LiCoN in Pnma; r2SCAN; shear modulus μ: 45 GPa; E: 110 GPa
BaIn in P63/mmc; r2SCAN+rVV10 (remark: the magnetic order is undecided); magnetic moment: 0.00 μ_B/atom
RuSi15B8P8 in C2, (110) surface; r2SCAN (remark: may be polar); surface formation energy: 1.72 J/m²
Li2SrGeS4 in I-42m; the study of doping limits (r2SCAN, against HSE06's band edges); n-type dopability limit below the conduction-band minimum (CBM): 0.69 eV
rhombohedral CsPt$_{2}$Se$_{3}$ in R$\bar{3}$m; r2SCAN+rVV10; magnetic moment: 0.00 μ_B/atom
β-lithium stannate, neutral O vacancy, at the O-rich extreme; HSE06; defect formation enthalpy ΔH$_{f}$: 4.11 eV
trigonal Ti$_{6}$O in P$\bar{3}$1c; r2SCAN; heat of formation: -0.89 eV/atom
Bi2Ge3O9 in P63/m, Zn on Ge's site; r2SCAN, against HSE06's band edges; E$_{C}$ − E$_{D}$: 3.81 eV; deepest defect energy level (above the VBM or below the CBM, whichever is closer): 1.52 eV
zinc-blende beryllium oxide; HSE06; computed electronic band gap: 8.70 eV [experiment: BeO (P63mc): band gap = 10.5 eV (300 K, average over anisotropy)]
tetragonal K$_{2}$BaTa$_{2}$O$_{7}$ in I4/mmm; r2SCAN+rVV10; shear modulus μ: 60 GPa; E: 154 GPa
thortveitite-type scandium disilicate; HSE06, of the electrons alone, at long wavelengths; birefringence magnitude: 0.062; real part of the refractive index: 1.778 [experiment: refractive index = 1.803 (at 589 nm, greatest principal value)]
wolframite-type manganese molybdate in P2/c; r2SCAN+U+rVV10; computed minimum direct band gap: 1.82 eV
Sc2PdAl in Fm-3m; r2SCAN; heat of formation: -0.65 eV/atom
inverse Heusler Fe$_{2}$CoGa; the study of a magnetic slab (r2SCAN); computed surface band gap in the insulating spin channel: 0.00 eV
TlCdCl3 in Pnma; HSE06+D3; heat of formation: -1.28 eV/atom
tetragonal Sc$_{5}$GeTe$_{4}$ in I4/m, (310)-oriented surface; PBEsol; workfunction: 3.63 eV
trigonal Mo$_{2}$SeS$_{3}$ in P3m1; r2SCAN+rVV10; volume: 18.7 Å3/atom
orthorhombic magnesium orthogermanate in Imma; G₀W₀@r2SCAN; computed E$_{g}$^QP (G₀W₀): 6.39 eV [experiment: Mg2GeO4 (spinel, Fd-3m): optical gap = 5.1 eV (film, spectroscopic ellipsometry)]
trigonal Li$_{3}$InO$_{3}$ in P$\bar{3}$1c; derived from HSE06, and from the study of doping limits (r2SCAN, against HSE06's band edges); energy difference between the n-type and p-type doping limits: 1.73 eV
Ca3Al3SbSi2O14 in P321, interstitial H; the study of a defect (r2SCAN, against HSE06's band edges); ΔE$_{f}$ of the defect at midgap under optimal growth conditions for its formation: 0.48 eV
wurtz-kesterite copper zinc silicon selenide; r2SCAN+rVV10; heat of formation: -0.48 eV/atom
tetragonal AgZn$_{2}$GaS$_{4}$ in I$\bar{4}$2m, (110)-oriented surface; r2SCAN+rVV10; surface formation energy: 0.64 J/m²
hexagonal ZnWN$_{2}$ in P6$_{3}$mc; HSE06+D3; volume: 10.2 Å3/atom
Cd5SeS4 in Cmc21; DD-RSH-CAM with spin-orbit coupling; computed electronic band gap: 2.59 eV